[DFT-r2SCAN] CsCr5S8 (C2/m), at 600 K: median speed of heat-carrying phonons along the lowest-κ direction = 1.8 km s⁻¹, median phonon scattering time for heat-carrying modes in the direction of poorest heat conduction = 10 ps
[DFT-r2SCAN] MnO6RhSr (P312), at 600 K: median speed of the phonons responsible for heat conduction along the easiest heat-flow direction = 2.2 km s⁻¹, median phonon scattering time for heat-carrying modes in the direction of best heat conduction = 2.7 ps